Computed values

r²SCAN run on SiO2 on strained Si0.75Ge0.25(001), lattice-matched in-plane to Si, Si dangling bond (backed by two Si and one Ge, a centre of the Pb family) with added O near the interface, 0.9 Å from interface 1 on the Si0.75Ge0.25 side (remark: one site in one model; the site was built around H, so may be tight; a lower structure may be missing; the passivant also bonds to other atoms; includes a wider rearrangement of the stack; its rebonding leaves an atom further out short of a bond; not checked against measurements) finished: passivation reaction energy (negative if exothermic) exchanging atoms with O2 molecules (Fermi level at mid-gap of Si0.75Ge0.25) = -4.91 eV, passivation reaction energy (negative if exothermic) from H2O, releasing H2 (Fermi level at mid-gap of Si0.75Ge0.25) = -2.42 eV
HISS run on an N vacancy with added O near the interface of SiO2 on the polar faces of GaN, 5.9 Å into the GaN from interface 2, the N face, (000-1), of GaN against SiO2 (remark: one site in one model; not checked against measurements) finished: passivation reaction energy (negative if exothermic) exchanging atoms with O2 molecules (Fermi level at mid-gap of GaN) = -5.61 eV, passivation reaction energy (negative if exothermic) from H2O, releasing H2 (Fermi level at mid-gap of GaN) = -2.85 eV
HSE run on an N vacancy with added O near the interface of Al2O3 on GaN(0001), 0.9 Å into the GaN from interface 2, the N face, (000-1), of GaN against Al2O3 (remark: one site in one model; not checked against measurements) finished: passivation reaction energy (negative if exothermic) exchanging atoms with O2 molecules (Fermi level at mid-gap of GaN) = -4.86 eV, passivation reaction energy (negative if exothermic) from H2O, releasing H2 (Fermi level at mid-gap of GaN) = -2.25 eV